Computed values

At the PBEsol on r2SCAN geometries level, the model's only Al atom bonded to three O and one W in the amorphous Al2O3 in a stack of a-Al2O3 between tungsten (110) contacts (remark: atoms' shifts narrowly missed their lab check; one small model of the interface; the stack has a lower, rebuilt form; the shift's zero is unsure by a few tenths of an eV; the frozen core made Al's shifts 12% off in test molecules) shows an initial-state Al 2p binding-energy shift (relative to the mean line 3 to 5.5 Å from the metal in the amorphous Al2O3) of -0.47 eV.
According to PBEsol on r2SCAN geometries, the model's only Al atom bonded to seven Ti and one Hf in the electrode in a stack of Ti3AlC(001)/monoclinic HfO2(001)/Ti3AlC(001) (remark: atoms' shifts narrowly missed their lab check; one small model of the interface; the stack's own moments are left out; the frozen core made Al's shifts 12% off in test molecules) has an initial-state contribution to the Al 2p binding energy shift, referenced to the average over atoms inside the electrode of 0.38 eV.